Computed values

r2SCAN+D4 run on GaZn2SrSi (space group I4mm, tetragonal), ε = +2.4% along [100], all other strain components zero finished: DOS within ~0.2 eV of EF = 0.240 states/eV per atom, strain energy = 4.163 meV/atom, applied uniaxial stress (σ > 0 for tension) = 2.901 GPa